the reaction Ru(EtCp)(dmpd)* → Ru(dmpd)* + (EtCp)* on Ru(0001) precovered with 3.8 NH per nm², 1.59 nm² cell, dmpd: 2,4-dimethylpentadienyl; harmonic transition-state theory on RPBE//rev-vdW-DF2 (remark: the saddle is mainly another motion than the bond's breaking; may be too fast, as any rise to the separated fragments isn't counted; the reactant is unbound in this method, so this means little); log10 k_f(200 °C) in s⁻¹: 0.0; log10 k_f(300 °C) in s⁻¹: 2.3; log10 k_f(400 °C) in s⁻¹: 3.9
reaction CHCHCHCHCCC* + O* → CCHCHCHCCC* + OH* on the Mo(110) surface; harmonic transition-state theory on optB88-vdW//rev-vdW-DF2 (remark: the same calculation in rev-vdW-DF2 missed its lab check on barriers); log10(k_f/s⁻¹) at 200 °C, per site at unit coverages: -1.3; log10(k_f/s⁻¹) at 300 °C, per site at unit coverages: 1.2; log10(k_f/s⁻¹) at 400 °C, per site at unit coverages: 3.0; log10 k_b (s⁻¹ per site, unit coverages) at 300 °C: 7.0
the reaction CH3CHCHCH2* → CH2CHCHCH2* + H* on Rh(111); harmonic transition-state theory on optB88-vdW//rev-vdW-DF2 (remark: the same calculation in rev-vdW-DF2 missed its lab check on barriers); log10 k_f(200 °C) in s⁻¹: 6.9; log10 k_f(300 °C) in s⁻¹: 7.9; log10 k_f(400 °C) in s⁻¹: 8.6; log10 k_b (s⁻¹ per site, unit coverages) at 300 °C: 6.5